compound  symmetry  case  theory  remark  result
h-BN  P63/mmc  Be on B's site next to N on B's site, at the measured lattice, charge 0, spin 1/2, about Cs symmetry, nucleus: N with 1 N at 1.34 Å, 1 B at 1.45 Å and 1 Be at 1.59 Å, 1.34 Å from the atom with the most spin  PBEsol on HSE06 geometries  -  a_iso(¹⁴N) -0.28 MHz; ¹⁴N anisotropic hyperfine constant b (A∥ = a + 2b) 8.77 MHz; ¹⁴N NQCC 5.04 MHz; ∫(ρ↑ − ρ↓) dV over the atom's Voronoi cell 0.165 electrons
monoclinic ZrO2  -  Cl_{O}–Y_{Zr} complex, q = +1, S = 1/2, 3-fold coordinated O site with a mean Zr–O distance of 2.09 Å, approximate C1 symmetry  DD-PBE0 on HSE06 geometries  this charge is never the stable one  total net spin on chlorine atoms 0.14 electrons; total net spin on oxygen atoms 0.87 electrons; total net spin on yttrium atoms 0.00 electrons; total net spin on zirconium atoms -0.01 electrons
an N vacancy with added F near the interface of h-BN on monolayer WSe2  -  1.9 Å into the h-BN from interface 1  r2SCAN+rVV10  one site in one model; includes a wider rearrangement of the stack; not checked against measurements  E_b(F) at constant q = +1 (vs. free F atom, E_b > 0 means bound) 4.11 eV
wurtzite GaN  -  point defect Cu_{Ga}, neutral charge state, spin moment 2 μ_B, defect density 1×10²⁰ cm⁻³, within the RTA at 300 K  r2SCAN + T-matrix and Boltzmann transport  this method missed its lab check; leaves out scattering by the defect's spin or reorientation; rough, as its electronic state depends on the k-points  frequency below which phonons carry 50% of the heat 2.5 THz; phonon MFP Λ at κ_cum/κ_L = 50% 340 nm
α-Al2O3  R-3c  Si_{Al}–H_{i} complex, spin magnetic moments of 0 and 1 μB in charge states +2 and +1, respectively  HISS  it has rearranged away from the named sites; one charge is never the lowest (negative U); the pair isn't bound at some charges; such values missed their lab check  Franck–Condon shift d_FC in charge state +2, from the geometry of charge state +1 4.76 eV
m-HfO2  -  point defect Te_{O}, charge -1, spin 1/2, on the O site with 3 Hf at a mean 2.08 Å, about C1 symmetry, nucleus: O with 4 Hf at 2.10 to 2.27 Å, 2.1 Å from the atom with the most spin  PBEsol on HSE06 geometries  -  isotropic ¹⁷O HFCC 2.33 MHz; anisotropic part b of the ¹⁷O hyperfine interaction (A∥ = a_iso + 2b) -5.90 MHz; nuclear quadrupole coupling constant of ¹⁷O -0.44 MHz; ∫(ρ↑ − ρ↓) dV over the atom's Voronoi cell 0.071 electrons
elementary step SiH2I2* → SiHI2* + H* on Mo3Si(110) (Si termination) with PF3 pre-adsorbed at 3.7 per nm²  -  in-plane cell area 1.35 nm²  harmonic transition-state theory on r2SCAN+rVV10//rev-vdW-DF2  the same calculation in rev-vdW-DF2 missed its lab check on clean surfaces' barriers; the layer rearranges into a higher form than its reference, and a lower one may exist; an adsorbed state may be short-lived; the saddle is mainly another motion than the bond's breaking  log10 of the reverse rate constant in s⁻¹ at 300 °C, per site at unit coverages 9.3
zircon-type ZrSiO4  -  point defect Y_{Zr}, charge +1, spin 1, about C1 symmetry, nucleus: Y with 8 O at 2.20 to 2.61 Å, part of the defect, 2.61 Å from the atom with the most spin  PBEsol on HSE06 geometries  the isotropic part lacks core polarization  ⁸⁹Y isotropic hyperfine coupling constant 0.46 MHz; Y-89 axial HFCC b (A∥ = a_iso + 2b) 0.48 MHz
4H-SiC  -  Ge_{Si}–N_{C} complex, 4H polytype, charge +1, on the Si site with 4 C at 1.89 to 1.90 Å and the C site with 4 Si at 1.88 to 1.90 Å, atom: C with 3 Si at 1.88 to 1.90 Å and 1 Ge at 1.93 Å, 1.9 Å from the defect  r2SCAN ΔSCF  such values missed their lab check  C 1s core-level shift relative to the same site in the perfect crystal 0.59 eV; C 1s core-level shift with respect to the site-averaged pristine bulk value 0.61 eV; initial-state C 1s binding-energy shift with respect to the corresponding site in the pristine crystal 0.67 eV; final-state contribution to the C 1s core-level shift relative to the same site in the perfect crystal -0.08 eV
non-crystalline Ga-Zn oxide of metal composition Ga:Zn = 1:1  -  O atom (bonded to 1 Ga and 2 Zn; 3.35 Å from the defect) at interstitial H (charge -1; as H on metal; nearest metals Zn at 1.6 Å, Zn at 2.0 Å, Zn at 3.2 Å, Ga at 3.2 Å and Zn at 3.5 Å)  DFT (r2SCAN)  not checked against measurements; a learned potential made the glass; usually not the lowest form at this charge; without the cell's charged background, about 0.2 eV higher per unit of positive charge; with the core hole its sign may differ  O 1s binding energy shift without final-state effects, relative to the O average in the defect-free film -0.37 eV; initial-state contribution to the O 1s binding energy shift, referenced to the same atom with no defect present -0.01 eV
CHCCHCC adsorbed on the mixed aluminum/cobalt-terminated (110) face of CoAl already covered with 6.6 oxygen atoms per square nanometer  -  in-plane cell area 0.91 nm²  rev-vdW-DF2  the layer rearranges into a higher form than its reference, and a lower one may exist  net charge of the adsorbed species by Bader analysis -2.17 e; Δφ on adsorption -0.33 eV; wavenumber of the stiffest harmonic adsorbate mode 3030 cm-1
clean Mo(110)  -  band of the Al-O stretch of O bonded to Al, C and two Mo (mixed with the skeletal bend at O bonded to Al, C and two Mo; skeletal bend at Mo bonded to Al, 10 Mo and O; the higher in wavenumber of 2 such; one mode per cell) at the reacting site after the step AlMe2(OiPr) → AlMe(OiPr)* + Me*, in-plane cell area of 1.1 nm²  DFT (PBEsol)  not checked against measurements; the product may have lower forms  surface-normal component of the infrared intensity per cell 0.3 km/mol